Computed values

With hybrid DFT (HSE06), we obtain for the O-site F dopant in amorphous InGaZnO (In/Ga/Zn = 4/1/1) (at an O site originally bonded to Ga at 1.98 Å, In at 2.11 Å, In at 2.23 Å, In at 2.43 Å) (remark: a learned potential made the glass; not checked against measurements; one site in one model) a reaction energy of filling the O vacancy (negative if favourable) (from ½F2, charge +2 when empty and +1 when filled, Fermi level at the conduction band minimum) of -4.24 eV. Calculations on a substitutional nitrogen impurity (N_O) in an amorphous oxide of Ga and Zn in the atomic ratio 1:5 (at an O site originally bonded to Zn at 1.93 Å, Zn at 1.95 Å, Zn at 1.95 Å, Zn at 2.02 Å) with HISS (remark: a learned potential made the glass; not checked against measurements, and a related check on crystals missed; one site in one model) yield a reaction energy of filling the O vacancy (negative if favourable) (from ½N2, charge 0 when empty and -1 when filled, Fermi level at the conduction band minimum) of -0.79 eV and a reaction energy of filling the O vacancy (negative if favourable) (from ½N2, charge +2 when empty and -1 when filled, Fermi level at the conduction band minimum) of -3.49 eV.